Computed values

WRuNi2 (#139); DFT (PBEsol); electron-phonon resistivity at 300 K 34.9 μΩ cm
PbGeP2 (#122); DFT (PBEsol); atomic volume 23.0 Å3/atom
V3Mo3Ni2 (#155); hybrid DFT (HSE06) (remark: doubtful: the cell isn't fully relaxed); electronic density of states near the Fermi level (within about 0.4 eV) 0.583 states/eV per atom; near-EF spin polarization 11.37 %; highest zone-center phonon frequency of the computed cell 289.0 cm⁻¹; highest spin moment of any atom 1.091 μB; energy of mixing ΔE_mix (reference states: V3Ni and Mo3Ni, both in space group Pm-3n) -57.88 meV per atom
SrAuCuSi2 (I-4m2); TM; electronic density of states near the Fermi level (within about 0.2 eV) 0.308 states/eV per atom
LiSb3O4I2 (#38); DFT (r2SCAN); density ρ 5.872 g/cm3; average nearest-neighbor distance 2.403 Å; cell parameter a 5.427 Å; unit cell dimension b 5.447 Å; length of lattice vector c 13.20 Å; average I-site bond length (first coordination sphere) 3.762 Å
Ga7PSb6 (#119); DFT (PBEsol); polycrystalline shear modulus in the Voigt-Reuss-Hill approximation 31.91 GPa; polycrystalline Young's modulus (Hill) 80.07 GPa; elastic modulus C11 100.9 GPa; elastic modulus C12 23.85 GPa; elastic modulus C13 39.08 GPa; elastic modulus C33 83.87 GPa
ordered Ga0.75Al0.25As0.25Sb0.25P0.5 (#25); AM05; heat of formation -0.30 eV atom⁻¹
ZnO (#216), -0.8% biaxial strain parallel to (110); r2SCAN0; calculated Eg^dir 3.381 eV [measured: unstrained ZnO (zinc blende, F-43m): band gap = 3.27 eV]